Computed values

harmonic transition-state theory on RPBE//rev-vdW-DF2 run on the reaction Ni(tmeda)Cl2* + AlCl3* → Ni(tmeda)Cl* + AlCl4* on Al-terminated NiAl(100), tmeda: tetramethylethylenediamine finished: base-10 logarithm of the per-site forward rate constant in s⁻¹ at 200 °C and unit coverages = 8.0, base-10 logarithm of the per-site forward rate constant in s⁻¹ at 300 °C and unit coverages = 8.7, base-10 logarithm of the per-site forward rate constant in s⁻¹ at 400 °C and unit coverages = 9.3, base-10 logarithm of the per-site reverse rate constant in s⁻¹ at 300 °C and unit coverages = 10.0
harmonic transition-state theory on RPBE//rev-vdW-DF2 run on the reaction CH3I* → CH3* + I* on Si/Ti-terminated C54-TiSi2(131) (axes a < b < c) finished: log10 of the rate constant of the forward reaction in s⁻¹ at 200 °C = 6.0, log10 of the rate constant of the forward reaction in s⁻¹ at 300 °C = 7.0, log10 of the rate constant of the forward reaction in s⁻¹ at 400 °C = 7.8, base-10 logarithm of the per-site reverse rate constant in s⁻¹ at 300 °C and unit coverages = -4.3, log10 of the reactive uptake coefficient per gas-surface collision at T = 300 °C = -4.6
harmonic transition-state theory on RPBE//rev-vdW-DF2 run on CH3CHCH2(ads) → CH3CHCH(ads) + H(ads) on CoSi2(111) (Si termination, Si precoverage 16.1 nm⁻²), 1.12 nm² cell (remark: the barrier may be too high, as the path starts above the reactants' lowest state) finished: log10 of the rate constant of the forward reaction in s⁻¹ at 200 °C = -0.2, log10 of the rate constant of the forward reaction in s⁻¹ at 300 °C = 2.4, log10 of the rate constant of the forward reaction in s⁻¹ at 400 °C = 4.2, base-10 logarithm of the per-site reverse rate constant in s⁻¹ at 300 °C and unit coverages = 0.9, log10 of the reactive uptake coefficient per gas-surface collision at T = 300 °C = -12.0
harmonic transition-state theory on optB88-vdW//rev-vdW-DF2 run on CH3OH(a) → CH3O(a) + H(a) on Rh(111) precovered with 1.3 hexafluoroacetylacetonato ligands/nm², 1.57 nm² cell, hfac: hexafluoroacetylacetonate (remark: the same calculation in rev-vdW-DF2 missed its lab check on clean surfaces' barriers; the barrier may be too high, as the path starts above the reactants' lowest state) finished: log10 of the rate constant of the forward reaction in s⁻¹ at 200 °C = 1.8, log10 of the rate constant of the forward reaction in s⁻¹ at 300 °C = 3.8, log10 of the rate constant of the forward reaction in s⁻¹ at 400 °C = 5.3, base-10 logarithm of the per-site reverse rate constant in s⁻¹ at 300 °C and unit coverages = 4.3
harmonic transition-state theory on optB88-vdW//rev-vdW-DF2 run on the reaction Al(iPr-amd)Cl2* → Al(iPr-amd)Cl* + Cl* on Al/Cu-terminated η2-CuAl(001) (axes b < c < a), iPr-amd: N,N'-diisopropylacetamidinate (remark: the same calculation in rev-vdW-DF2 missed its lab check on barriers) finished: log10 of the rate constant of the forward reaction in s⁻¹ at 200 °C = 12.5, log10 of the rate constant of the forward reaction in s⁻¹ at 300 °C = 12.5, log10 of the rate constant of the forward reaction in s⁻¹ at 400 °C = 12.5, base-10 logarithm of the per-site reverse rate constant in s⁻¹ at 300 °C and unit coverages = 8.1, log10 of the reactive uptake coefficient per gas-surface collision at T = 300 °C = 0.0
harmonic transition-state theory on optB88-vdW//rev-vdW-DF2 run on the reaction SiBr2CH3* → SiBrCH3* + Br* on Si-terminated Mo5Si3(110) (remark: the same calculation in rev-vdW-DF2 missed its lab check on barriers; the saddle is mainly another motion than the bond's breaking) finished: log10 of the rate constant of the forward reaction in s⁻¹ at 200 °C = 10.7, log10 of the rate constant of the forward reaction in s⁻¹ at 300 °C = 11.1, log10 of the rate constant of the forward reaction in s⁻¹ at 400 °C = 11.3, base-10 logarithm of the per-site reverse rate constant in s⁻¹ at 300 °C and unit coverages = 2.4
harmonic transition-state theory on rev-vdW-DF2 run on the reaction Zn(C2H5)2* → Zn(C2H5)* + C2H5* on Ir(111) precovered with 3.1 acac per nm², 1.61 nm² cell, acac: acetylacetonate (remark: this method missed its lab check on clean surfaces' barriers; it may split as it lands; the layer has a lower arrangement that the search missed; the layer rearranges into a higher form than its reference, and a lower one may exist; the search may have missed a lower arrangement of the layer; getting through the layer probably has a higher barrier; may be too fast, as any rise to the separated fragments isn't counted) finished: log10 of the rate constant of the forward reaction in s⁻¹ at 200 °C = 5.2, log10 of the rate constant of the forward reaction in s⁻¹ at 300 °C = 6.1, log10 of the rate constant of the forward reaction in s⁻¹ at 400 °C = 6.7
harmonic transition-state theory on optB88-vdW//rev-vdW-DF2 run on Ru(C6H6)(chd)* → Ru(cyclo[CCHCHCHCHCH])(chd)* + H* on Ru(10-15) with 5.9 NH/nm² preadsorbed, 1.69 nm² cell, chd: 1,3-cyclohexadiene (remark: the same calculation in rev-vdW-DF2 missed its lab check on clean surfaces' barriers; the layer rearranges into a higher form than its reference, and a lower one may exist; the search may have missed a lower arrangement of the layer; may be too fast, as any rise to the separated fragments isn't counted) finished: log10 of the rate constant of the forward reaction in s⁻¹ at 200 °C = 7.5, log10 of the rate constant of the forward reaction in s⁻¹ at 300 °C = 8.4, log10 of the rate constant of the forward reaction in s⁻¹ at 400 °C = 9.1, log₁₀ of the reaction probability per gas-surface collision at 300 °C, without blocking by the layer = 0.0
harmonic transition-state theory on RPBE//rev-vdW-DF2 run on Rh(CH2CHCH2)(CO)2* → Rh(CH2CHCH)(CO)2* + H* on Al/Rh-terminated RhAl(110) with 5.9 preadsorbed CH3 per nm², 1.01 nm² cell (remark: the barrier may be too high, as the path starts above the reactants' lowest state; the layer rearranges into a higher form than its reference, and a lower one may exist; may be too fast, as any rise to the separated fragments isn't counted; the reactant is unbound in this method, so this means little) finished: log10 of the rate constant of the forward reaction in s⁻¹ at 200 °C = -4.9, log10 of the rate constant of the forward reaction in s⁻¹ at 300 °C = -1.7, log10 of the rate constant of the forward reaction in s⁻¹ at 400 °C = 0.5
harmonic transition-state theory on r2SCAN+rVV10//rev-vdW-DF2 run on the reaction NiCl2* → NiCl* + Cl* on Ni/Si-terminated NiSi(111) precovered with 3.5 N(CH3)2 per nm², 1.16 nm² cell (remark: the same calculation in rev-vdW-DF2 missed its lab check on clean surfaces' barriers; the layer rearranges into a higher form than its reference, and a lower one may exist; it may split as it lands) finished: log10 of the rate constant of the forward reaction in s⁻¹ at 200 °C = 6.1, log10 of the rate constant of the forward reaction in s⁻¹ at 300 °C = 7.2, log10 of the rate constant of the forward reaction in s⁻¹ at 400 °C = 8.0
harmonic transition-state theory on r2SCAN+rVV10//rev-vdW-DF2 run on the reaction MoF6* → MoF5* + F* on Si-terminated Mo3Si(110) precovered with 14.8 H per nm², 1.35 nm² cell (remark: the same calculation in rev-vdW-DF2 missed its lab check on clean surfaces' barriers; may be too fast, as any rise to the separated fragments isn't counted) finished: log10 of the rate constant of the forward reaction in s⁻¹ at 200 °C = 8.9, log10 of the rate constant of the forward reaction in s⁻¹ at 300 °C = 9.5, log10 of the rate constant of the forward reaction in s⁻¹ at 400 °C = 10.0
harmonic transition-state theory on RPBE//rev-vdW-DF2 run on elementary step MoO2NBr* → MoO2Br* + N* over Mo/N-terminated β-Mo2N(001) finished: log10 of the rate constant of the forward reaction in s⁻¹ at 200 °C = 4.5, log10 of the rate constant of the forward reaction in s⁻¹ at 300 °C = 6.0, log10 of the rate constant of the forward reaction in s⁻¹ at 400 °C = 7.1, base-10 logarithm of the per-site reverse rate constant in s⁻¹ at 300 °C and unit coverages = 3.6
harmonic transition-state theory on RPBE//rev-vdW-DF2 run on elementary step CH3OH* → CH3O* + H* on I-covered Mo(321) with 6.3 preadsorbed I atoms per nm², 1.11 nm² cell (remark: the layer rearranges into a higher form than its reference, and a lower one may exist) finished: log10 of the rate constant of the forward reaction in s⁻¹ at 200 °C = 5.2, log10 of the rate constant of the forward reaction in s⁻¹ at 300 °C = 6.4, log10 of the rate constant of the forward reaction in s⁻¹ at 400 °C = 7.3, base-10 logarithm of the per-site reverse rate constant in s⁻¹ at 300 °C and unit coverages = -2.2
harmonic transition-state theory on r2SCAN+rVV10//rev-vdW-DF2 run on the reaction HfH(cyclo[CCHCHCHCH])Cp(NH)* → HfH(cyclo[CCHCHCHCH])(NH)* + (Cp)* on Hf/N-terminated HfN(100) (remark: the same calculation in rev-vdW-DF2 missed its lab check on barriers; the saddle has no imaginary mode on a rigid slab; the barrier may be too low, as DFT didn't follow the whole path) finished: log10 of the rate constant of the forward reaction in s⁻¹ at 200 °C = 2.8, log10 of the rate constant of the forward reaction in s⁻¹ at 300 °C = 4.4, log10 of the rate constant of the forward reaction in s⁻¹ at 400 °C = 5.6, base-10 logarithm of the per-site reverse rate constant in s⁻¹ at 300 °C and unit coverages = 4.1
harmonic transition-state theory on rev-vdW-DF2 run on elementary step AlH(CH3)2Cl* + * → AlH(CH3)2* + Cl* on Ni2Al3(10-11) with Al termination (remark: this method missed its lab check on barriers; an earlier saddle may be higher) finished: log10 of the rate constant of the forward reaction in s⁻¹ at 200 °C = 11.3, log10 of the rate constant of the forward reaction in s⁻¹ at 300 °C = 11.5, log10 of the rate constant of the forward reaction in s⁻¹ at 400 °C = 11.6, base-10 logarithm of the per-site reverse rate constant in s⁻¹ at 300 °C and unit coverages = 9.7
harmonic transition-state theory on RPBE//rev-vdW-DF2 run on the reaction AlH(CH3)* → AlH* + CH3* on Al/Ru-terminated RuAl(110) finished: log10 of the rate constant of the forward reaction in s⁻¹ at 200 °C = -7.6, log10 of the rate constant of the forward reaction in s⁻¹ at 300 °C = -4.2, log10 of the rate constant of the forward reaction in s⁻¹ at 400 °C = -1.9, base-10 logarithm of the per-site reverse rate constant in s⁻¹ at 300 °C and unit coverages = 6.0
harmonic transition-state theory on RPBE//rev-vdW-DF2 run on dissociation of adsorbed MoF6 into MoF5* and F* on Si-terminated MoSi2(112) (tetragonal phase) bearing 6.5 CH3 per nm², 1.24 nm² cell (remark: the surface itself rearranges; the layer rearranges into a higher form than its reference, and a lower one may exist; the layer has a lower arrangement that the search missed; the saddle has no imaginary mode on a rigid slab; may include a further rebuilding of the surface; the saddle is mainly another motion than the bond's breaking; may be too fast, as any rise to the separated fragments isn't counted; the reactant is unbound in this method, so this means little) finished: log10 of the rate constant of the forward reaction in s⁻¹ at 200 °C = 6.5, log10 of the rate constant of the forward reaction in s⁻¹ at 300 °C = 7.5, log10 of the rate constant of the forward reaction in s⁻¹ at 400 °C = 8.2
harmonic transition-state theory on rev-vdW-DF2 run on cleavage of SiH3CH3* into SiH2CH3* and H* on CsCl-structured RuSi(110) with Ru/Si termination and 14.4 preadsorbed Si per nm², 0.97 nm² cell (remark: this method missed its lab check on clean surfaces' barriers) finished: log10 of the rate constant of the forward reaction in s⁻¹ at 200 °C = 3.7, log10 of the rate constant of the forward reaction in s⁻¹ at 300 °C = 5.0, log10 of the rate constant of the forward reaction in s⁻¹ at 400 °C = 5.9, log10 of the reactive uptake coefficient per gas-surface collision at T = 300 °C = -7.4
harmonic transition-state theory on RPBE//rev-vdW-DF2 run on reaction Al(N(CH3)2)(Me-amd)* → Al(N(CH3)2)* + Me-amd* on Al/Cu-terminated θ-CuAl2(101), Me-amd: N,N'-dimethylacetamidinate (remark: the saddle has no imaginary mode on a rigid slab) finished: log10 of the rate constant of the forward reaction in s⁻¹ at 200 °C = -3.5, log10 of the rate constant of the forward reaction in s⁻¹ at 300 °C = -1.0, log10 of the rate constant of the forward reaction in s⁻¹ at 400 °C = 0.7, base-10 logarithm of the per-site reverse rate constant in s⁻¹ at 300 °C and unit coverages = 6.0
harmonic transition-state theory on RPBE//rev-vdW-DF2 run on the reaction Ni(CH2CHCH2)* → Ni(CH2CHCH)* + H* on Ni(111) finished: log10 of the rate constant of the forward reaction in s⁻¹ at 200 °C = 2.3, log10 of the rate constant of the forward reaction in s⁻¹ at 300 °C = 4.0, log10 of the rate constant of the forward reaction in s⁻¹ at 400 °C = 5.2, base-10 logarithm of the per-site reverse rate constant in s⁻¹ at 300 °C and unit coverages = 9.6
harmonic transition-state theory on r2SCAN+rVV10//rev-vdW-DF2 run on CH2CH(a) → CH2(a) + CH(a), Ti5Si3(0001), Si/Ti termination (remark: the same calculation in rev-vdW-DF2 missed its lab check on barriers; run without spin, with rev-vdW-DF2's change with spin added; the program warned about an electronic state) finished: log10 of the rate constant of the forward reaction in s⁻¹ at 200 °C = 1.8, log10 of the rate constant of the forward reaction in s⁻¹ at 300 °C = 3.8, log10 of the rate constant of the forward reaction in s⁻¹ at 400 °C = 5.2, base-10 logarithm of the per-site reverse rate constant in s⁻¹ at 300 °C and unit coverages = -2.3